First-principles data

Formula & Symmetry & Case & Method & Computed smallest direct gap [eV] \\
\hline
Lu$_{2}$S$_{2}$Te & Immm & on the lattice of Sc2S2Te & DFT-HSE06 & 2.431 \\